HSE12s gives monoclinic ordered Hf$_{0.5}$Zr$_{0.5}$S$_2$ (C2/m, monoclinic) (ε = -4.5% along [010], all other strain components zero) a theoretical band gap E$_g$ of 1.16 eV.
PBEsol gives Sc2Te (I4/mmm) (+1.5% biaxial strain in the (001) plane) a V/N of 22.3 Å^3/atom.
r²SCAN predicts that Heusler Co$_2$FeIn has a magnetization M of 1.38 μB/atom.
PET-OMat-S (machine-learned potential) predicts that HgIn4Sb4Se (R3m) has a formation energy per atom of -0.14 eV/atom.
DD-RSH-CAM predicts that monoclinic ZnSeF (C2, monoclinic) ((001) plane strained biaxially by +2.4%, remaining dimensions unchanged) has a theoretical direct gap E$_g$,dir of 4.063 eV.
r²SCAN predicts that MgHgSn2As2P2 (C2) has a formation energy per atom of -0.22 eV/atom.
rSCAN gives AlB2-type TiB$_2$ a D(E) averaged from about 0.2 eV below to about 0.2 eV above E$_F$ of 0.132 states/eV per atom.
r²SCAN predicts that SrHOI (P63mc) (at 3 GPa) (remark: without LO-TO splitting) has a highest-frequency Γ mode without LO–TO splitting of 3722 1/cm.
SevenNet-0 (machine-learned potential) predicts that L12 HfPt3 (Pm-3m) (-2.25% biaxial strain in the (001) plane) (remark: without LO-TO splitting) has a highest-frequency Γ mode without LO–TO splitting of 132 1/cm.
rigid-ion Morse (force field) gives trigonal Sr$_3$Ti$_2$ZrO$_9$ (P$\bar{3}$m1, trigonal) (+2.4% (0001) biaxial strain) a V/N of 13.2 Å^3/atom.
HSE06 gives rhombohedral Ge$_3$Pb$_6$C (R3m, rhombohedral) a formation energy per atom of 0.62 eV/atom.
HSE06 predicts that Ti8ZnCd (Cmmm) has a formation energy per atom of -0.01 eV/atom.
PBEsol predicts that V4NiGaC2 (P-6m2) has a bulk modulus B$_0$ of 211 GPa.
MVS gives tetragonal HfGeS (P4/nmm, tetragonal) (remark: doubtful) a D(E) averaged from about 0.4 eV below to about 0.4 eV above E$_F$ of 0.071 states/eV per atom.
r²SCAN gives rhombohedral In$_4$GaP$_3$As$_2$ (R3m, rhombohedral) (ε = +3% along [11$\bar{2}$0], all other strain components zero) (remark: without LO-TO splitting) a highest-frequency Γ mode without LO–TO splitting of 326 1/cm.
HISS predicts that CoSi (Pnma) has a theoretical band gap E$_g$ of 0.00 eV.